{"formula": "Zn2SiO4 phase II", "xc": "HSE", "calculated Eg (direct) [eV]": 4.814, "experiment": "Zn2SiO4 (willemite, R-3): band gap = 5.4 eV"}
{"formula": "Ba2TiPdO6", "sg": "Fm-3m", "xc": "HSE", "calculated Eg (direct) [eV]": 2.100}
{"formula": "wurtzite ZnS", "sg": "P63mc", "case": "uniaxially strained by -0.8% along [11-20]", "xc": "HSE", "calculated Eg (direct) [eV]": 3.284, "experiment": "unstrained ZnS (2H, P63mc): band gap = 3.91 eV (2 K, gap at Gamma)"}
{"formula": "BaAlSnH", "sg": "P3m1", "case": "in the unit cell of SrAlSnH", "xc": "mTASK", "calculated Eg (direct) [eV]": 1.931}